DFT results

formula, symmetry, theory, formation energy [eV per atom]
MnFeSb, P-62m, GGA-PBEsol, 0.16
Nb2Mo2GeSi7, P4mm, LAK, -0.31
Li2Be2AsSb, P-6m2, PBE+D3(BJ), -0.25
Fe3ZnC, Pm-3m, PET-OMat-S (machine-learned potential), -0.02